DFT results

Boltzmann equation in PET-MAD, on a structure that the potential relaxed and DFT didn't gives LiBa4GaSb4 in I222, No. 23 (temperature: 300) a ratio of coherences' conductivity κC to total lattice thermal conductivity at room temperature (Boltzmann equation, machine-learned force field) of 7.86 %, a four-phonon scattering rate normalized to the total rate for heat-carrying phonons at room temperature (BTE with MLP force constants) of 8.0 %, a MFP below which phonons contribute 50% of κ_lat at room temperature (ML potential, BTE) of 16.5 nm, a κL along a at room temperature (MLIP, BTE) of 0.96 W/(m K), a κph,b (300 K, MLIP + BTE) of 1.13 W/(m K) and a c-axis lattice thermal conductivity at room temperature from the Boltzmann transport equation with a machine-learned potential of 1.15 W/(m K).